{"formula": "orthorhombic BaCaTi2O6", "sg": "#38", "xc": "HSE06 hybrid DFT", "heat of formation [eV atom⁻¹]": -3.23}